First-principles data

- rhombohedral MoSiC<sub>2</sub> (space group R3m, #160), -1.2% biaxial strain in the (10-10) plane: GGA-PBE c-axis lattice parameter 16.57 Å, mass density 5.319 g/cc, average nearest-neighbor distance 1.924 Å, shortest C–neighbor distance in the first coordination shell 1.871 Å, d<sub>max</sub> from C to its first coordination shell 2.019 Å, lattice strain perpendicular to the (10-10) planes 0.914 %
- monoclinic Pt<sub>7</sub>NiGe<sub>3</sub>Si<sub>5</sub> (space group Pm, #6), -1.2% biaxial strain in the (001) plane: MACE-MPA-0 (machine-learned potential) energy relative to the unstrained structure 3.180 meV atom⁻¹, mean in-plane stress σ<sub>∥</sub> (positive = tensile) -2.789 GPa
- orthorhombic PbBi<sub>2</sub>RuO<sub>6</sub> (space group Pmm2, #25): TPSS (remark: doubtful: it includes the strain energy of another functional's geometry) formation energy from the elements -0.89 eV/atom
- orthorhombic MnCo<sub>2</sub>Ni (space group Pmma, #51): GGA-PBE formation energy from the elements 0.03 eV/atom
- PbGeC2 (space group P-4m2), -1% uniaxial strain along [110]: PET-OMat-S (machine-learned potential) energy relative to the unstrained structure 0.696 meV atom⁻¹, applied uniaxial stress (σ > 0 for tension) -1.490 GPa
- AgCuI2 (space group P3m1): DFT-LDA incompressibility 46 GPa
- monoclinic Nb<sub>4</sub>AsP<sub>3</sub> (space group Cm, #8), +2% biaxial strain in the (001) plane: DFT-LDA (remark: doubtful) electronic DOS in a window of about ±0.2 eV centered on the Fermi energy 0.163 states/eV per atom
- InS, 2D sheet: MACE-MPA-0 (machine-learned potential) softest optical mode frequency at q = 0 (negative if unstable) 48.05 cm⁻¹
- V4GeSi7 (space group C2): revTPSS (remark: doubtful: it includes the strain energy of another functional's geometry) formation energy from the elements -0.57 eV/atom
- tetragonal HfSiC<sub>2</sub> (space group P-4m2, #115): GGA-PBE incompressibility 167 GPa
- trigonal Y<sub>4</sub>GaAlAs<sub>6</sub> (space group P3m1, #156): GGA-PBE m<sub>h</sub>* (harmonic average over directions) 0.212 m_e
- NbOS (space group Cmmm): GGA-PBEsol formation energy from the elements -1.73 eV/atom